SevenNet-0 (machine-learned potential) run on Mn₂Fe₃Pd₃Ni₂(110) surface (P4mm), 7.6 Å thick layer (remark: not the ground state) finished: surface energy = 1.25 J/m2
DD-r²SCANH run on NaAlPb₂O₆ (R3) finished: theoretical widest gap near the Fermi level = 2.005 eV, theoretical gap between filled and empty levels = 2.005 eV
PET-OMAD-S (machine-learned potential) run on VMo₈ (I4/mmm), Vac_{Mo}⁰ center (next to 8 Mo), Mo-rich case, periodic cell with 27 atoms finished: formation energy = 3.17 eV
TM run on Pb₄SnS₂Se₃(010) surface (Cm), 8.5 Å thick layer finished: ionization energy = 4.42 eV
DFT (r2SCAN) run on Sc₂Ti₂Sn₂N(001) surface (I4/mmm), 22.1 Å thick layer finished: surface energy = 0.73 J/m2
hybrid DFT (HSE06) run on Ta₂Nb₂C₃, (11-20) slab, ~8 Å thick, indexed on the ordered crystal's axes, outermost Ta replaced by Ti finished: density of states within about 0.2 eV of the Fermi level = 0.337 states/eV per atom
DFT (r2SCAN) run on HgZn4Te5 (I-4m2), (100) surface, 4.4 Å film finished: ionization energy = 5.32 eV
PET-OMat-S (machine-learned potential) run on MgSc₄Ag₅(101) surface (P4/mmm), 9.8 Å thick layer finished: surface energy = 1.18 J/m2
hybrid DFT (HSE06) run on Ca₂Cu₃Ge (P6₃/mmc), Sn_{Ge} center, 1 out of 6 finished: density of states within about 0.4 eV of the Fermi level = 0.341 states/eV per atom
vdW-DF3-opt1 run on Ga4Al2PAs5 (R3), Sb substituting for P, 1 in 4 (remark: doubtful: it includes the strain energy of another functional's geometry) finished: substitution energy = 0.71 eV
HISS+SOC run on Hf₃Ta₃W₂C₈ (P2/m) finished: density of states within about 0.4 eV of the Fermi level = 0.224 states/eV per atom
AM05 run on In₂AlPAs₂ (P-3m1), Pᵢ⁰ center, 24-atom supercell, elemental reference states (remark: doubtful: it includes the strain energy of another functional's geometry) finished: formation energy = 0.24 eV